Calculated properties

0.781 at.% Ti-substituted Ge (Fd-3m, impurity density 3.4×10²⁰ cm⁻³), periodically repeated neutral dopants, lattice constants fixed at the undoped r2SCAN values, no SOC, L-point conduction band edge / TASK on r²SCAN geometries (remark: not checked against measurements) / Γ-valley offset from the conduction band edge in the undoped material: -0.077 eV / change with doping in the energy of the zone-centre valley relative to the conduction band edge: 0.009 eV / Ec(0.81 ΓX) − E_CBM in the undoped host: 0.439 eV / change in E_valley − Ec on doping for the conduction valley at k = 0.81 ΓX: 0.073 eV
crystalline GaAlAs2 (P-4m2) with 6.8×10²⁰ cm⁻³ of Zn impurities at 6.25% Ga-site occupancy, chemically ordered alloy, periodic neutral impurities, r2SCAN lattice of the undoped host, spin-orbit coupling neglected / r2SCAN (remark: not checked against measurements) / Γ-valley offset from the conduction band edge in the undoped material: 0.074 eV / change with doping in the energy of the zone-centre valley relative to the conduction band edge: 0.011 eV / conduction valley energy at k = 0.94·M (from Γ) relative to the CBM in the undoped host: 0.304 eV / change in the conduction valley energy at 0.94 of the Γ→M path relative to the band edge due to doping: -0.009 eV